{"compound": "Sr2Pt3Zn4In", "space_group": "C222", "system": "Ni substituting for Zn (site 1 of 3), 1 in 12", "method": "HISS", "density of electronic states g(E) within roughly 0.4 eV on either side of the Fermi level [states/eV per atom]": 0.313}
{"compound": "trigonal Pb₂CdSeTe₂", "space_group": "P3̄m1, #164", "system": "Sb_Te center, on 1 of 8 sublattice sites", "method": "optB88-vdW", "computed occupied-unoccupied gap [eV]": 0.000}
{"compound": "hexagonal Na₂TaVSe₄", "space_group": "P6̄m2, #187", "method": "MACE-MPA-0 (machine-learned potential)", "remark": "without LO-TO splitting", "highest optical phonon frequency at Γ [cm^-1]": 259}
{"compound": "Mg2ZnO3", "space_group": "Ama2", "system": "(010) surface, 11.9 Å film", "method": "MS1", "electron affinity χ [eV]": 3.10}
{"compound": "high-pressure delta-V₂O₅", "system": "Rh_V center, 12.5% Rh substitution", "method": "DFT-HSE06", "computed occupied-unoccupied gap [eV]": 1.190, "total magnetic moment per cell [μB]": 2, "maximum local spin moment [μB]": 0.909}
{"compound": "monoclinic Al₆PAs₃Sb₂", "space_group": "Pm, #6", "system": "V_Sb× center (site 2 of 2), 24 atoms per supercell", "method": "rev-vdW-DF2", "computed occupied-unoccupied gap [eV]": 0.000}
{"compound": "C15 UIr₂", "system": "La_U center, on 1 of 8 sublattice sites", "method": "SevenNet-0 (machine-learned potential)", "substitution energy [eV]": -0.14}
{"compound": "orthorhombic Ag₄Au₄Sn", "space_group": "Imm2, #44", "method": "SevenNet-l3i5 (machine-learned potential)", "transverse sound velocity vt of the polycrystalline aggregate [km/s]": 0.901, "Debye temperature from elastic constants [K]": 115.1}